{"formula": "V_O at the 180° (010) DW in polar o-phase HfO2 (Pca2_1)", "case": "defect of charge +2 at the 4-coordinated O site (0.25, 0.25, 0.25) in paraelectric parent coordinates, one per 53 Å² of wall, tetragonal pattern unreversed, polar layers unshifted", "xc": "r²SCAN+rVV10", "remark": "not checked against measurements; uncorrected for its images' field, which can attract the wall", "defect energy offset between the two domains, magnitude [eV]": 0.001}
{"formula": "Y in place of Hf paired with a vacancy of O at the 180° domain wall on (100) in polar orthorhombic (Pca21) HfO2", "case": "with the tetragonal pattern reversed and the polar layers in register, charge +1, defect at (0, 0, 0) and (0.25, -0.25, -0.25) of the non-polar parent's cell, 3-fold O site, one defect per 51 Å² of wall", "xc": "r²SCAN on r²SCAN+rVV10 geometries", "remark": "not checked against measurements; the defect changes its form as the wall passes; uncorrected for its images' field, which can attract the wall", "defect energy offset between the two domains, magnitude [eV]": 0.132}